Calculated properties

Calculations on a Ga dangling bond back-bonded to three N atoms near the SiO2/GaN(1-100) interface (0.7 Å into the GaN from interface 2, total charge 0, reaction: Ga• + H2O → Ga-OH + H) with HSE06 (remark: one path at one site in one model; the end was held apart, and is no minimum; a doubtful saddle; no saddle lies above both ends; not checked against measurements) yield an energy of the transition state relative to the final state of 0.00 eV. With rev-vdW-DF2, we obtain for the reaction SiH3CH3* → CH3* + SiH3* on Si-terminated IrSi(011) (axes b < a < c) precovered with 4.4 PF3 per nm² (slab cell with a surface area of 1.57 nm²) (remark: not checked against measurements; an adsorbed state may be short-lived) a reaction energy with each species adsorbed separately of -0.51 eV. Calculations on anatase TiO2 (I41/amd) with a 6.25% Sb fraction on the Ti sublattice (1.8×10²¹ cm⁻³) (periodic dopants in charge state q = 0, undoped lattice parameters from r2SCAN, w/o SOC) with TASK on r2SCAN geometries (remark: not checked against measurements) yield a zone-folding-corrected Fermi velocity ratio v_F(doped)/v_F(undoped band) of 0.97, a spectral weight of the band crossing E_F after unfolding of 91 %, a Sb contribution to the band at the Fermi level of 0.2 % and a site-projected band weight at the Fermi surface (replaced atom, before doping) of 6.0 %. With PBEsol on HSE06 geometries, we obtain for Hg on Si's site in zinc-blende SiGe (F-43m) (an ordered alloy, charge -1, spin 1/2, about Cs symmetry, nucleus: Si with 4 Ge at 2.39 to 2.41 Å, 6.15 Å from the atom with the most spin, mean of 2 alike) (remark: sensitive to the k-mesh) a site spin magnetisation (Voronoi-cell integration) of 0.027 electrons. Calculations on an O vacancy in amorphous In2O3 (in cells of 150 atoms) with r²SCAN (remark: a learned potential made the glass; not checked against measurements) yield a standard deviation over sites of the lowest single-hop vacancy migration barrier, charge +2 of 0.30 eV. Calculations on a native oxygen interstitial (O(i)) in ferroelectric orthorhombic HfO2 (μ_tot(q = -1) = 1 μB, μ_tot(q = -2) = 0 μB) with r²SCAN (remark: one charge is never the lowest (negative U); such barriers missed their lab check, and real ones can be far lower) yield a height of the crossing point above the initial-state minimum in the configuration coordinate diagram, electron capture at q = -1 of 0.66 eV. With r²SCAN, we obtain for the molybdenum interstitial (Mo(i)) in α-Al2O3 (R-3c) (μ_tot(q = +1) = 1 μB, μ_tot(q = 0) = 0 μB) (remark: such barriers missed their lab check, and real ones can be far lower) a height of the crossing point above the initial-state minimum in the configuration coordinate diagram, electron capture at q = +1 of 0.17 eV and a Marcus barrier for electron capture in charge state +1 of 0.16 eV. With ωB97X-D3(BJ), we obtain for the TS for the homogeneous vapor-phase exchange of ligands that converts BH2CH3 and SiH4 into BH3 and SiH3CH3 (via the spin-singlet route) an imaginary frequency magnitude of 221 cm-1, a d(B–Si) of the additional bond between the reactants of 2.27 Å, a B–Si Mayer BO (additional inter-reactant bond) of 0.33 and a sum of Hirshfeld atomic charges Σq over the fragment from reactant 1 of -0.07 e. Calculations on an H on metal at an O vacancy holding one H (charge -1; with two electrons trapped on metals) in underdense amorphous InGaZnO4 of density 5.24 g/cm³ with r²SCAN (remark: such values missed their lab check, which had only other elements; a learned potential made the glass; some sites may ionize in a larger cell; some sites include a lasting rearrangement of the glass; most sites are probably less stable than at charge +1) yield a mean absolute value of C_Q(H-2) over the 7 sites bonded to 1 In plus 1 Zn of 0.060 MHz and a site-averaged ²H quadrupolar coupling magnitude abs(C_Q) over 3 sites bonded to 2 Zn of 0.068 MHz. With RPBE//r2SCAN+rVV10, we obtain for the reaction N-TiCl3* + N2H4 → N-TiCl2(NHNH2)* + HCl (co-reactant's ligand exchange; following N-H* + TiCl4 → N-TiCl3* + HCl; the grafted Ti is bonded to one N and two NH of the surface) on TiN(111), with a full layer of NH in the places of the next N (0.93 nm² cell) (remark: not checked against measurements) an adsorption energy before reaction, E(adsorbed) − E(separated) of -0.37 eV, a net reaction energy including product desorption, from separated reactants to separated products of 0.81 eV, an E(separated products, best site found) − E(separated reactants) of 0.75 eV, an energy of the adsorbed products relative to the separated reactants, before desorption of 0.97 eV and an energy of desorption of the gaseous product of -0.16 eV. Calculations on an In atom (bonded to 6 O; to 5 O without the defect; 2.67 Å from the defect) at interstitial H (charge +1; as a hydroxyl; nearest metals Ga at 2.7 Å, In at 2.7 Å, In at 2.8 Å, In at 2.9 Å and In at 3.0 Å) in a-In–Ga–Zn–O with cation ratio In:Ga:Zn = 4:1:1 with HSE06 on r2SCAN geometries (remark: such values missed their lab check, which had only other elements; a learned potential made the glass; includes a lasting rearrangement of the glass) yield a ¹¹⁵In C_Q of 250 MHz. With r2SCAN + one-dimensional multiphonon theory with HSE06 coupling, we obtain for a lead dopant on a gallium site (PbGa) in β-Ga2O3 (C2/m) (6-coordinate Ga site, mean Ga–O bond length 2.00 Å, spin-only moments 0 μB (charge +1) and 1 μB (charge 0)) (remark: one charge is never the lowest (negative U); from an extrapolated curve; near or past the s-wave limit, so it only shows fast capture; such values missed their lab check badly, and real capture can be far faster) a direct nonradiative multiphonon electron capture cross section at T = 300 K, initial charge state +1 of 4.2e-13 cm². With r2SCAN-D4/SMD//B3LYP-D4, we obtain for Si-Cl scission by HF2⁻ (aq., Si(SiH3)3-Cl cluster for post-halogen-etch Si) (no additional explicit waters, 1 M etchant, associative pathway) (remark: this method missed its lab check; no saddle was found, so a constrained structure stands in for it; with so few waters the separated reactants lie too high, so the etchant seems too reactive) a Gibbs free energy of TS2 (Si–Cl bond cleavage) relative to the separated reactants at 25 °C of -13.6 kJ mol⁻¹. With r²SCAN, we obtain for cleavage along the (01-12) plane of SiO2 (P3_121) (α-quartz, cleavage plane in a 0.23 Å gap between layers, leaving one O-terminated and one Si-terminated face) (remark: the indices depend on the axes' setting, which may be turned 180° about c from the usual one; on a k-mesh that may miss the band edges) a calculated bandgap at a rigid opening displacement of 0.15 Å of 6.46 eV, a calculated bandgap at a rigid opening displacement of 0.3 Å of 6.04 eV, a calculated bandgap at a rigid opening displacement of 0.45 Å of 5.34 eV, a calculated bandgap at a rigid opening displacement of 0.6 Å of 4.44 eV, a calculated bandgap at a rigid opening displacement of 0.8 Å of 3.15 eV and a calculated bandgap at a rigid opening displacement of 1.05 Å of 1.63 eV. Calculations on an O atom (bonded to 4 In; 2.47 Å from the defect) at interstitial H (charge +1; as a hydroxyl; nearest metals Zn at 2.2 Å, In at 2.6 Å, In at 2.7 Å, In at 2.7 Å and In at 2.9 Å) in non-crystalline In-Zn oxide of metal composition In:Zn = 1:1 with r²SCAN (remark: not checked against measurements; a learned potential made the glass; without the cell's charged background, about 0.2 eV higher per unit of positive charge; with the core hole its sign may differ) yield an O 1s binding energy shift without final-state effects, relative to the O average in the defect-free film of 0.27 eV and an initial-state O 1s core-level shift (CLS) from the same atom's binding energy in the pristine structure of -0.05 eV. Calculations on the reactant complex of the gas-phase addition MoO2Br2 + SiH3N(CH3)2 → MoO(N(CH3)2)(SiH3O)Br2 (singlet spin state) with ωB97X-D3(BJ) yield a molar entropy at 298 K and 1 bar referenced to the isolated reactants of -198.7 J/(mol K) and a sum of Hirshfeld atomic charges Σq over the fragment from reactant 1 of -0.19 e. With ωB97M-V//r2SCAN+rVV10, we obtain for trisilylamine adsorbed on Si(100)-(2×1), with one F on each dimer atom (not dissociated, surface concentration 0.85E14 cm-2) (remark: not checked against measurements; at best metastable, as a reacted form is lower in r2SCAN+rVV10) an electronic adsorption energy ΔE_ads, exothermic negative of -0.60 eV. With HSE06, we obtain for B on Si's site next to a vacancy of O in HfSiO4 (I41/amd) (charge +2, spin 1/2, about Cs symmetry, nucleus: Hf with 8 O at 2.10 to 2.26 Å, 4.15 Å from the atom with the most spin, mean of 2 alike) (remark: the isotropic part lacks core polarization) a ¹⁷⁷Hf Fermi contact hyperfine interaction of -1.75 MHz and an axial part (A∥ − A_iso)/2 of the ¹⁷⁷Hf hyperfine tensor of -0.07 MHz. Calculations on Ba-substituted polar orthorhombic Hf0.5Zr0.5O2 with Ba on 3.12% of cation sites and 1.56% of the O sites vacant to compensate it ((111)-oriented film at +2% epitaxial strain, biaxial, one Zr16Hf15BaO63 special quasirandom structure, uniform switching through the Pbcm phase, oxygen ions passing through the cation planes) with r2SCAN+rVV10 (remark: not checked against measurements) yield a ferroelectric switching barrier of 154.0 meV per formula unit, a relative energy of the reversed state (initial state = 0, dopants not redistributed) of 3.1 meV per formula unit, a spontaneous polarisation along c, taken as half the switched charge of 68.0 μC cm⁻² and a P_s (⊥ film plane) of 38.7 μC cm⁻². Calculations on the phosphorus interstitial (P(i)) in β-YF3 with HSE06 yield a nearest-neighbour P–Y distance, charge state -4 of 2.70 Å and a nearest-neighbour P–Y distance, charge state -5 of 2.66 Å. Calculations on the 8-formula-unit perovskite BaTiO3 cell containing 1 Bi and 1 Li in place of Ba atoms (stress-free P4mm cell, most stable atomic arrangement found) with r2SCAN+rVV10 (remark: not checked against measurements) yield a mean distance between barium and its coordinating neighbours of 2.820 Å, a minimum Ba bond distance d_min of 2.743 Å, an effective coordination number of Ba of 11.6, a largest barium shift from the ideal position of 0.22 Å, a mean distance between lithium and its coordinating neighbours of 2.036 Å and a minimum Li bond distance d_min of 2.036 Å. Calculations on N on C's site next to Ti on Si's site in 4H-SiC (P63mc) (4H polytype, charge +1, on the C site with 4 Si at 1.88 to 1.90 Å and the Si site with 4 C at 1.88 to 1.89 Å, atom: N with 3 Si at 1.86 to 1.87 Å and 1 Ti at 2.03 Å, part of the defect) with r²SCAN yield a ground-state Bader charge of N of -2.19 e. Calculations on an H atom (neighbours Ga at 1.63 Å (which has 3 O), In at 1.99 Å (4 O); nearest O at 2.45 and 2.65 Å) at an O vacancy holding one H (charge 0; as H on metal; the missing O was bonded to 1 In and 2 Ga; nearest metals In at 2.1 Å, Ga at 2.1 Å, Ga at 2.2 Å, Ga at 3.1 Å and In at 3.4 Å) in amorphous In-Ga oxide (In:Ga = 1:1) with r²SCAN (remark: not checked against measurements; a learned potential made the glass; this form is never the stable one in HSE06) yield an isotropic part of the ¹H hyperfine tensor of 24.7 MHz, a ¹H hyperfine interaction along the principal axis of weakest coupling of 22.3 MHz, a second-strongest principal hyperfine coupling to the hydrogen-1 nucleus of 22.9 MHz and a ¹H hyperfine coupling tensor principal component (largest in magnitude) of 28.9 MHz. Calculations on the decomposition of SiH3CH3* to SiH2CH3* + H* over Ni/Si-terminated NiSi(111) in the presence of coadsorbed PF3 (2.6 nm⁻²) (slab cell with a surface area of 1.16 nm²) with RPBE//rev-vdW-DF2 yield an E_TS − E(gas-phase reactant) of 1.04 eV and an E_TS(covered) − E_TS(clean), both relative to the gas phase of 0.57 eV. With LDA on r2SCAN+rVV10 geometries, we obtain for the short-circuited W(110)/Pca2_1-Hf0.5Zr0.5O2(001)/W(110) heterostructure (8 cation planes thick, ordered alloy, bcc W strained to fit the film, abrupt single-domain model, polarization counted from cubic fluorite, with 1/2 O removed and 1/2 N added for each outermost cation at its top interface, polarized away from the top interface) (remark: not checked against measurements) an E_z in the film (+z along the out-of-plane polarization) of 2.3 MV/cm. With harmonic transition-state theory on rev-vdW-DF2, we obtain for the reaction Ru(chd)(CO)3* → Ru(cyclo[CH2CHCHCHCHCH])(CO)3* + H* on Al-terminated RuAl(100) precovered with 14.9 Al per nm² (1.61 nm² cell, chd: 1,3-cyclohexadiene) (remark: this method missed its lab check on clean surfaces' barriers; the surface itself rearranges; the layer is metastable; may be too fast, as any rise to the separated fragments isn't counted) a log10 k_f(200 °C) in s⁻¹ of -2.1, a log10 k_f(300 °C) in s⁻¹ of 0.7 and a log10 k_f(400 °C) in s⁻¹ of 2.6. Calculations on a C atom (in C2H5S; bonded to 2 H, C and S) of reacted EtSH (split into C2H5S (on Y) and H (on O)) on hydroxylated bixbyite Y2O3(111) surface with 3.1 bridging OH groups per nm² (0.52 nm⁻² coverage) with r2SCAN ΔSCF on r2SCAN+rVV10 geometries (remark: its lab check passed, but had no case like this; other products may be lower) yield a C 1s BE (vs. E_vac of the adsorbate-free surface, one-point calibration to experiment) of 289.30 eV. With HSE06 on r2SCAN geometries, we obtain for an O atom (bonded to 3 Ga; 1.99 Å from the defect) at interstitial H (charge +1; as a hydroxyl; nearest metals Ga at 2.4 Å, Ga at 2.4 Å, Ga at 2.8 Å, Zn at 3.0 Å and Ga at 3.1 Å) in a-In–Ga–Zn–O with cation ratio In:Ga:Zn = 1:4:1 (remark: such values missed their lab check; a learned potential made the glass) an electric quadrupole coupling constant C_Q of the O-17 nucleus of 3.72 MHz. With RPBE//rev-vdW-DF2, we obtain for the reaction Hf(NH2)CpCl3* → Hf(HCl)Cp(NH)Cl2* on Hf/N-terminated HfN(100) (remark: the path's real top is probably higher; probably too high; only an estimate, as no saddle converged) an intrinsic activation energy of the surface step, from the adsorbed reactant of 2.55 eV. With r2SCAN+rVV10, we obtain for the reaction La-O + H2 → La-H + H-O of one molecule with one La-O bond in amorphous phase of La2O3 (at one 2.39 Å bond selected for low transition-state and product energies, attacked La coordinated by 6 O, leaving O by 3 La, La–O–La angles of 105° and 106° to the breaking bond) (remark: a learned potential made the glass; other bonds change too; the attacked bond doesn't fully break) a change in zero-point energy on reaction (from the free molecule and the empty glass) of 0.19 eV. With r2SCAN+rVV10, we obtain for the reaction Ti(OiPr)4 → Ti(OiPr)3* + OiPr* (dissociative adsorption) on uncovered (10-10) face of ZnO in the wurtzite structure (in-plane supercell area 1.34 nm²) (remark: crowded by its periodic images) a transition-state interatomic distance of the Ti–O bond made in the reaction of 1.79 Å, a transition-state interatomic distance of the O–Zn bond made in the reaction of 2.03 Å, a R(Ti-O) in the transition-state geometry, bond broken of 2.79 Å and a lower bound on the magnitude of the imaginary frequency at the transition state of 64 cm-1. With r²SCAN, we obtain for a (0001) slab of HfB2 (hafnium boride) (P6/mmm) (AlB2-type, slab thickness 17.4 Å, 1×1 supercell, relaxed, cut between layers 1.74 Å apart, B outermost on one face and Hf on the other, top-layer Hf on the Hf-terminated side) (remark: r2SCAN probably overstates the clean faces' magnetism) an atomic displacement along the outward surface normal from the bulk-truncated position of -0.04 Å, a magnitude of the lateral shift from the unrelaxed bulk position of 0.00 Å, a QTAIM atomic charge of 0.94 e, a minimum Hf-B distance of 2.469 Å and an on-site magnetic moment m of 0.52 μB.